HSE06 hybrid DFT predicts that ordered Sr0.5Ca0.5AuGa [P-3m1] has a lowest optical phonon at the zone centre (negative if imaginary) of 58.21 cm⁻¹.
optB86b-vdW gives ordered CaTe0.2Se0.8 [Immm] a computed smallest direct gap of 1.934 eV.
r2SCAN meta-GGA gives BeMgSnSiP4 [I-4] a lowest optical phonon at the zone centre (negative if imaginary) of 126.5 cm⁻¹, a mean electronic relative permittivity of 8.739 and a long-wavelength refractive index (mean over directions) of 2.956.
HSE06 hybrid DFT predicts that Sr2Ag2SeTeF2 [P4mm] has a lowest optical phonon at the zone centre (negative if imaginary) of 49.87 cm⁻¹.